Computed values

Task: estimate the isotropic Eliashberg theory in r²SCAN result for Zr2NbSe (P4/nmm) (spin-orbit: if heavy).
Answer: superconducting transition temperature from isotropic Eliashberg theory 5.0 K

Task: estimate the r²SCAN+U result for Bi2MnO4 (P4/ncc).
Answer: bulk modulus B 34 GPa

Q: What does a model fitted to full electron-phonon transport (PBEsol, on bands fitted to HSE06's, with spin-orbit coupling) give for half-Heusler PdSnZr?
A: The p-type PF_max (averaged over directions, model fitted to full electron-phonon matrix elements) is 36 μW/(cm K²).

Task: estimate the r²SCAN+U result for LiIrMo3O8 (P63mc).
Answer: magnetic moment per atom 0.00 Bohr magnetons per atom

Q: What does r²SCAN, quasi-harmonic to first order give for zinc blende BeTe?
A: The r2SCAN-calculated average linear thermal expansivity at T = 300 K is 8.4 ppm/K, the mean αL (r²SCAN, 300–1000 K) is 10.0 ppm/K, the mode-averaged Grüneisen parameter at 300 K calculated with the r²SCAN functional is 0.96 and the constant-volume thermal pressure coefficient at 300 K from the r2SCAN functional is 1.45 MPa/K.
Measurements on BeTe (F-43m) find a linear thermal expansion coefficient of 7.66 10⁻⁶/K (zinc blende, 300 K).

Task: estimate the r²SCAN result for hexagonal BaMg3Zn2 (P6/mmm) (spin-orbit: if heavy).
Answer: Allen-Dynes logarithmic average frequency ωln (r2SCAN, any SOC correction included) 10.4 meV, clean-limit London penetration depth (r2SCAN, with any spin-orbit correction) 47 nm, ξ0 (clean limit, r2SCAN + any SOC correction) 545 nm, relative width of the superconducting gap distribution on the Fermi surface in r2SCAN, with any spin-orbit coupling correction 45 %, electron–phonon coupling constant times mean square phonon energy (r2SCAN, including any spin–orbit correction) 113 meV² and depairing current density Jd of the defect-free crystal 8 MA/cm²

Task: estimate the r²SCAN+D4 result for a (11-23) slab of α-Zr (P6_3/mmc).
Answer: surface formation energy 2.00 J m-2
When Zr (α (hcp), P63/mmc) is measured, the mean surface energy is 1.9 J/m².

Q: What does r²SCAN give for a (010) slab of orthorhombic AlHf2Ta (Cmcm)?
A: The surface formation energy is 2.19 J m-2.

Task: estimate the r²SCAN result for a (01-12) slab of trigonal CoCu (P-3m1).
Answer: work function φ 4.97 eV

Task: estimate the r²SCAN+rVV10 result for a (0001) slab of trigonal CoF6K6LiO12Ta4 (P-3m1) (non-spin-polarized) (remark: may be polar).
Answer: surface formation energy 0.91 J m-2

Q: What does r²SCAN give for tetragonal C5LiN13Na8Sr (P4/mmm)?
A: The E_f is -0.56 eV per atom.

Task: estimate the HSE result for Cs4B6Sb11 (F23).
Answer: calculated bandgap 1.09 eV

Q: What does r²SCAN give for tetragonal Ca2LuNO2 (I4/mmm)?
A: The bulk modulus B is 137 GPa.

Task: estimate the r²SCAN, with independent particles result for tetragonal Bi2Hf4NbPt (I4/mcm) (gap: HSE06).
Answer: thickness for OD 3 at 193 nm 41 nm, film n at 193 nm 2.02 and extinction coefficient k of the film at 193 nm 2.56

Q: What does HSE give for hexagonal GaO3Y (P6_3cm)?
A: The calculated minimum direct energy gap is 4.76 eV and the calculated band gap with SOC is 4.74 eV.

Task: estimate the r²SCAN+U result for monoclinic Mo2O11P2 (Pc).
Answer: magnetic moment per atom 0.00 Bohr magnetons per atom

Task: estimate the HSE result for cubic In5La3O12 (Ia-3d).
Answer: volume per atom 14.9 Å³ per atom

Q: What does r²SCAN give for orthorhombic CaGeSc (Pnma)?
A: The volume per atom is 24.4 Å³ per atom.

Q: What does GGA-PBEsol give for Zr4C3 (C2/m)?
A: The volume per atom is 14.6 Å³ per atom.

Q: What does an optimally tuned hybrid with spin-orbit coupling give for rock salt MgSe?
A: The calculated bandgap is 3.18 eV.
As measured, MgSe (zinc blende, F-43m) has a band gap of 4.05 eV (300 K).

Q: What does r²SCAN give for monoclinic SSe5Zr2 (Pm)?
A: The ion-clamped dielectric constant (r²SCAN) is 9.10.

Task: estimate the HSE result for monoclinic Bi2C3O9 (Cm).
Answer: calculated bandgap 4.35 eV

Task: estimate the r²SCAN result for cubic CdSe (Pm-3n).
Answer: density 4.44 g/cm³, decomposition energy (negative if stable) 106 meV per atom and cohesive energy of the solid 2.46 eV per atom
Measurements on CdSe (P63mc) find a cohesive energy of 108.8 kcal/mol (atomization energy per formula unit). Measurements on CdSe (hexagonal, P63mc) find a density of 5.67 g/cm³.

Task: estimate the r²SCAN result for triclinic O9Zr4 (P1).
Answer: bulk modulus B 200 GPa

Task: estimate the r²SCAN result for monoclinic double perovskite DyO6Sr2Ta.
Answer: volume per atom 14.1 Å³ per atom

Task: estimate the G0W0@r²SCAN result for rhombohedral As2GeSn2 (R-3m).
Answer: τe at 2 eV (G₀W₀) 11.6 fs, G0W0 electron inelastic mean free path at 2 eV 17.1 nm, G0W0 electron inelastic mean free path at 5 eV 3.3 nm, inelastic lifetime τ of 2 eV holes in the G0W0 approximation 11.9 fs and hot-hole inelastic mean free path λh at 2 eV from one-shot GW 10.5 nm

Q: What does r²SCANh give for orthorhombic LiMoNbO6 (Pbcn)?
A: The volume per atom is 11.3 Å³ per atom.

Q: What does optB86b-vdW give for orthorhombic Ba4GaN4Zn (Cmmm)?
A: The E_f is -0.61 eV per atom.

Q: What does HSE give for triclinic Ca2La3Nb3O14 (P1) (wavelength: 193)?
A: The refractive index n at 193 nm from the HSE06 band structure is 2.31 and the Δn at 193 nm (HSE06 bands) is 0.218.

Q: What does r²SCAN give for tetragonal AlCLa3O4 (P4/nmm)?
A: The volume per atom is 17.1 Å³ per atom.

Task: estimate the r²SCAN result for orthorhombic CuLi2 (Fmmm).
Answer: density 2.72 g/cm³, decomposition energy (negative if stable) 5 meV per atom, cohesive energy of the solid 2.37 eV per atom and DOS at EF 0.36 per eV per atom

Q: What does HSE06+D3 give for hexagonal Al2Ru (P6_3/mmc)?
A: The E_f is -0.27 eV per atom.